1. ordered Sn0.125Si0.375Ge0.5 [#115], -0.8% uniaxial strain along [001]: DFT-PBE avg. transverse strain εT 0.222 %
2. O3Sc2 [#160], +0.5% uniaxial strain along [1-100]: DFT-PBEsol avg. transverse strain εT -0.198 %
3. CNTi2 [#164], +0.75% uniaxial strain along [0001]: DFT-PBE avg. transverse strain εT -0.130 %
4. anti-Ruddlesden-Popper Ba4OSb2 [#139], -3% uniaxial strain along [110]: DFT (r2SCAN) avg. transverse strain εT 0.781 %
5. TaO2F [P4/mmm], +1.5% uniaxial strain along [110]: DFT-PBEsol avg. transverse strain εT -0.519 %
6. AuCuSn2 [#164], -2.4% uniaxial strain along [0001]: DFT-PBEsol avg. transverse strain εT 0.703 %
7. NiPdSi [#189], +4.5% uniaxial strain along [0001]: DFT-PBEsol avg. transverse strain εT -1.842 %
8. As2MgSn [#160], -0.75% uniaxial strain along [11-20]: DFT-PBEsol avg. transverse strain εT 0.257 %
9. HfSSe [#160], -1.2% uniaxial strain along [1-100]: r2SCAN+D3(BJ) avg. transverse strain εT 0.284 %
10. Hf2NbO6 [#164], -1.2% uniaxial strain along [0001]: DFT-PBE avg. transverse strain εT 0.474 %
11. AgScSe2 [#141], +1% uniaxial strain along [110]: DFT-PBE avg. transverse strain εT -0.484 %
12. AlNbO6Ti [#102], +2% uniaxial strain along [110]: DFT-PBEsol avg. transverse strain εT -0.251 %
13. ordered Hf0.6Ti0.4N [#166], -1% uniaxial strain along [0001]: DFT-PBE avg. transverse strain εT 0.297 %
14. CdMg4O6Zn [#164], -2% uniaxial strain along [11-20]: DFT-PBEsol avg. transverse strain εT 0.501 %
15. CaO6PbTi2 [#99], +2.4% uniaxial strain along [110]: DFT-PBEsol avg. transverse strain εT -0.991 %
16. FeMnPt2 [#119], -0.5% uniaxial strain along [001]: DFT-PBE avg. transverse strain εT 0.159 %
17. InAlAsSb [P3m1], -3% uniaxial strain along [11-20]: DFT (LDA) avg. transverse strain εT 0.800 %
18. NiAs-type IrSn, +4.5% uniaxial strain along [1-100]: DFT-PBE avg. transverse strain εT -1.727 %
19. Hf2Mo2CN3 [P-6m2], -1.5% uniaxial strain along [11-20]: DFT-PBEsol avg. transverse strain εT 0.337 %
20. Ag2AlCo [#156], +0.75% uniaxial strain along [11-20]: DFT-PBEsol avg. transverse strain εT -0.257 %
21. trigonal Se [#154], +3% uniaxial strain along [11-20]: PBE+D3(BJ) avg. transverse strain εT -0.710 %
22. Co3Fe2Ni2 [#107], +1.2% uniaxial strain along [110]: DFT-PBE avg. transverse strain εT -0.492 %
23. chalcopyrite CuInSe2 [#122], +2% uniaxial strain along [001]: DFT-PBE (remark: doubtful) avg. transverse strain εT -0.808 %
24. BiO3Ru [#161], +2.4% uniaxial strain along [0001]: DFT (r2SCAN) avg. transverse strain εT -0.505 %